{"compound": "Cs2NaErF6", "space_group": "No. 225", "system": "holes", "method": "HSE06 hybrid DFT", "remark": "The holes are so heavy that they may hop rather than move in bands, which the calculation assumes", "Seebeck coefficient at 600 K (doping 1e+18 per cm³) [μV/K]": 946, "Seebeck coefficient at 600 K (doping 1e+19 per cm³) [μV/K]": 747, "Seebeck coefficient at 600 K (doping 1e+20 per cm³) [μV/K]": 549, "Seebeck coefficient at 600 K (doping 1e+21 per cm³) [μV/K]": 350}
{"compound": "Ga7AlSb8", "space_group": "No. 216", "system": "holes", "method": "r2SCAN + SOC", "remark": "The undoped crystal's own electrons and holes change the coefficient by 10 μV/K or more up to 10¹⁸ per cm³ at 600 K and up to 10¹⁹ at 900 K, and the second set's often at heavier doping and lower temperature too. Those values, of which some even have their sign reversed, hang on the gap, and on giving electrons and holes the same relaxation time. r2SCAN usually makes a gap too narrow. HSE06 gives these bands a gap of 0.76 eV", "Seebeck coefficient at 600 K (doping 1e+18 per cm³) [μV/K]": 390, "Seebeck coefficient at 600 K (doping 1e+19 per cm³) [μV/K]": 292, "Seebeck coefficient at 600 K (doping 1e+20 per cm³) [μV/K]": 129}
{"compound": "barite-type barium selenate", "system": "electrons", "method": "HSE06 + SOC", "Seebeck coefficient at 600 K (doping 1e+18 per cm³) [μV/K]": -499, "Seebeck coefficient at 600 K (doping 1e+19 per cm³) [μV/K]": -304, "Seebeck coefficient at 600 K (doping 1e+20 per cm³) [μV/K]": -129}
{"compound": "Sr4(CN2)N2", "space_group": "No. 62", "system": "holes", "method": "r2SCAN + SOC", "remark": "The undoped crystal's own electrons and holes change the coefficient by 10 μV/K or more up to 10¹⁸ per cm³ at 900 K, and the second set's often at heavier doping and lower temperature too. Those values hang on the gap, and on giving electrons and holes the same relaxation time. r2SCAN usually makes a gap too narrow. HSE06 gives these bands a gap of 2.14 eV; The holes are so heavy that they may hop rather than move in bands, which the calculation assumes", "Seebeck coefficient at 600 K (doping 1e+18 per cm³) [μV/K]": 764, "Seebeck coefficient at 600 K (doping 1e+19 per cm³) [μV/K]": 566, "Seebeck coefficient at 600 K (doping 1e+20 per cm³) [μV/K]": 368, "Seebeck coefficient at 600 K (doping 1e+21 per cm³) [μV/K]": 171}